Crystal, Symmetry, Functional, Shear modulus [GPa], Young's modulus [GPa], Poisson ratio, Density [g/cm³], Hydrostatic bulk modulus [GPa], Universal anisotropy index
hexagonal Y3Mg3CuGe2 (yttrium magnesium copper germanide), "P-62m, No. 189", r2SCAN, 53.6, 129, 0.20, 4.71, 72.0, 0.57